First-principles data

When substitutional Y (Au site) at the 1/2⟨110⟩ dislocation of 60° character in Au in Fm3̄m (dislocation with b = 1/2⟨110⟩ lying along ⟨110⟩ in the (111) slip plane, defect–image distance 8.7 Å along the line) is calculated with DFT (PBEsol), the distance from Y to its nearest atom (at the core) is 2.87 Å, the Löwdin charge of Y (at the core) is -0.21 e, the distance of its best site from the core's centre is 3.8 Å and the excess Voronoi volume of its best site in the clean core is 4.7 %.